{"formula": "wurtzite ZnO doped with Ge (2.08% of cation sites), charge-compensated by cation vacancies (2.08% of cation sites)", "case": "stress-free, one quasi-random Zn46GeO48 cell, single domain", "xc": "PBEsol", "remark": "the same calculation in r2SCAN+rVV10 missed its lab check", "piezoelectric modulus d33 [pm/V]": 12.1, "piezoelectric modulus d31 [pm/V]": -6.2, "piezoelectric modulus d15 [pm/V]": -13.8, "d33,f (clamped film, along c) [pm/V]": 6.04}
{"formula": "MnP-type NiSi (011) twin boundary with Ti in place of Ni", "case": "3.01 solute atoms per nm²", "xc": "r2SCAN + Landauer transport", "remark": "this method missed its lab check on pure metals' clean boundaries; the functionals differ widely on the added resistance; may not be converged", "additional specific resistance due to the solute [fΩ m²]": -0.17, "RA product [fΩ m²]": 1.67, "R̄ [%]": 48.5, "area-normalized Landauer conductance [×10¹⁵ S/m²]": 0.2905}
{"formula": "ruthenium monosilicide", "sg": "Pm-3m", "case": "Br interstitial, another low site, Br takes a site of Si and pushes that atom out, Br next to 8 Ru and 7 Si, host Si displaced off the lattice sites, 0.13 Å from the nearest ideal Si site", "xc": "r²SCAN", "remark": "not checked against measurements; the small cell strains the interstitial, raising its energy", "E − E_min, E_min being r2SCAN's most stable Br site (2 Si and 4 Ru neighbours, host Si off its ideal sites), without zero-point correction [eV]": 0.20}
{"formula": "Q³ α-cristobalite SiO2(101) surface (4.9 SiOH nm⁻²)", "case": "band of the symmetric Hf-N stretch of N bonded to two C and Hf (mixed with the rock of CH3 bonded to N; symmetric N-C stretch of CH3 bonded to N; one mode per cell) at the reacting site after the step La-O-H* + Hf(NMe2)4 → La-O-Hf(NMe2)3* + HNMe2 (earlier: LaCp3 binds at O-H and loses Cp as CpH, then H2O replaces the grafted group's Cp with OH, releasing CpH (twice)), 1.6 nm² cell", "xc": "rev-vdW-DF2", "remark": "not checked against measurements; other bonds also changed, which the equation doesn't show; the product may have lower forms", "IR intensity per cell with the field normal to the surface [km/mol]": 0.7}
{"formula": "m-zirconium dioxide", "case": "F–Ca complex (F_O–Ca_Zr), charge 0, spin 1/2, on the O site with 3 Zr at a mean 2.09 Å, about C1 symmetry, nucleus: Zr with 7 O at 2.05 to 2.27 Å, 3.24 Å from the atom with the most spin", "xc": "r2SCAN on HSE06 geometries", "remark": "this charge is never the stable one; the isotropic part lacks core polarization; in a test radical the isotropic part was over 25% off the all-electron value", "axial hyperfine parameter b of ⁹¹Zr (defined by A∥ = a + 2b) [MHz]": 0.16}
{"formula": "conversion of surface-bound CH3OH to surface-bound CH2OH and one H adatom on Ir(111) with acac preadsorbed at an areal density of 1.9 nm⁻²", "case": "1.61 nm² cell, acac: acetylacetonate", "xc": "optB88-vdW//rev-vdW-DF2", "remark": "not checked against measurements", "reaction energy relative to isolated adsorbed species, without coadsorbate interactions [eV]": -0.08}
{"formula": "elementary step *HCHO → *CH2 + *O on Rh(111) in the presence of 1.9 adsorbed MeCp per nm²", "case": "1.57 nm² cell", "xc": "optB88-vdW//rev-vdW-DF2", "remark": "the same calculation in rev-vdW-DF2 missed its lab check on clean surfaces' barriers; any barrier to entering the layer is left out", "transition-state level on the energy profile, with the gas-phase reactant as zero [eV]": -0.08}
{"formula": "amorphous Ga-Zn oxide (Ga:Zn = 1:5)", "case": "H atom (neighbours Zn at 1.72 Å (which has 2 O), Zn at 1.80 Å (3 O); nearest O at 2.75 and 2.79 Å) at an O vacancy holding one H (charge -1; as H on metal; the missing O was bonded to 4 Zn; nearest metals Zn at 1.6 Å, Zn at 1.8 Å, Zn at 1.8 Å, Zn at 2.5 Å and Zn at 3.4 Å)", "xc": "LAK on r2SCAN geometries", "remark": "such values missed their lab check, which had only other elements; a learned potential made the glass; metals trap two of the electrons, and in HSE06 such forms are almost never as stable as charge +1", "²H NMR quadrupolar coupling parameter C_Q [MHz]": 0.064, "electric-field-gradient (EFG) asymmetry η": 0.12}
{"formula": "amorphous InGaO_x (In/Ga = 1/5)", "case": "O atom (bonded to 3 Ga; 2.92 Å from the defect) at interstitial H (charge -1; as a hydroxyl; nearest metals Ga at 2.4 Å, Ga at 2.6 Å, Ga at 2.7 Å, Ga at 2.7 Å and Ga at 2.8 Å)", "xc": "r²SCAN", "remark": "not checked against measurements; a learned potential made the glass; metals trap two of the electrons, and in HSE06 such forms are almost never as stable as charge +1; without the cell's charged background, about 0.2 eV higher per unit of positive charge; with the core hole its sign may differ", "initial-state O 1s binding energy relative to the average for oxygen in the defect-free film [eV]": -0.25, "initial-state ΔBE(O 1s) vs. the same atom without the defect [eV]": -0.13}
{"formula": "gas-phase dissociative electron attachment e⁻ + BCl2(StBu) → BCl2 + StBu⁻", "xc": "CCSD(T)//ωB97X-D3(BJ)", "remark": "not checked against measurements", "thermochemical threshold at 0 K [eV]": 2.34}
{"formula": "α-bismuth(III) selenide", "case": "Er-for-Bi substitution", "xc": "DD-RSH-CAM", "dNN(Er–Se) at q = 0 [Å]": 2.85, "Δr(Er) from the lattice site, q = 0 [Å]": 0.15}
{"formula": "adsorbate-free Co (0001) facet", "case": "surface Co atom (bonded to 9 Co, and to Cl and Hf of the adsorbate; 0.1 Å above the adsorbate-free surface's top heavy atom; one of 2 alike) beside intact adsorbed HfCp2Cl2, coverage 1.19 per nm²", "xc": "RPBE ΔSCF on r2SCAN+rVV10 geometries", "remark": "its lab check passed, but had no case like this; its calibration, in a metal, may not carry over; about the mean of a spin-split line", "EB(Co 2p3/2) (EF = 0, calibrated to one experimental line) [eV]": 778.10}